Crystal & Symmetry & System & Theory & Remark & Result & experiment \\
\hline
barium strontium titanium oxide (Ba2SrTi3O9) & P4mm & Ga-on-Ti substitution (site 2 of 3), 1 of 6 replaced & PBE & - & ΔE_sub 5.83 eV & - \\
CaPd5 intermetallic & P6/mmm & Sr-on-Ca substitution, biaxial ε_∥ = +1.6% on (0001), doping level 1/6 & PBEsol & - & density of states within about 0.4 eV of the Fermi energy 0.839 states/eV per atom & - \\
WSeTe & - & Nb-on-W substitution in a sheet, 1 of 12 replaced & PBEsol & - & computed width of the largest electronic gap close to E_F 1.380 eV; computed ε(lowest unoccupied) − ε(highest occupied) 0.000 eV & - \\
NbWS2Se2 & P-6m2 & Sb-on-S substitution, 1 of 8 replaced & GFN1-xTB (tight binding) & doubtful: it relaxed to a cell whose proportions differ from the given one's by over 8% & density of states within about 0.4 eV of the Fermi energy 0.456 states/eV per atom & - \\
HfPtGe2 & Pmn21 & (100) surface, 3.8 Å film & PBEsol & doubtful: the gap is so narrow that the bands may be crossed or inverted & computed electronic band gap 0.10 eV & - \\
ZrO2 & Pca21 & - & PBEsol & - & computed width of the largest electronic gap close to E_F 3.864 eV; computed ε(lowest unoccupied) − ε(highest occupied) 3.864 eV & ZrO2 (phase not stated): band gap 5.6 eV (nominal reported gap) \\
Mn3Pt intermetallic & P63/mmc & - & PBEsol & - & ΔH_f -0.24 eV per atom & - \\
Sn2GeSSe5 & - & sheet & r2SCAN & doubtful & ionization potential (IP) 6.31 eV & - \\
α-MoGe2 & - & (001) surface, slab thickness = 8.5 Å & optB86b-vdW & - & density of states within about 0.2 eV of the Fermi energy 0.502 states/eV per atom & - \\
Mn2V2O7 & C2/m & neutral Mn vacancy, 33-atom cell, from the pure elements & r²SCAN+rVV10 & doubtful: it includes the strain energy of another functional's geometry & ΔE_f 3.60 eV & - \\
SiO2 & - & (10-10) film, approximately 7 Å thick, with Se on the outermost O sites & PBEsol & - & mean distance to the closest neighbouring atom 1.741 Å; thickness d from the bottommost to the topmost atom 7.354 Å; shortest interatomic distance between a substituted site and the remainder of the film 2.504 Å & - \\
titanium tantalum tungsten silicide (Ti2TaWSi4) & Pmm2 & - & LDA & - & density of states within about 0.4 eV of the Fermi energy 0.493 states/eV per atom & - \\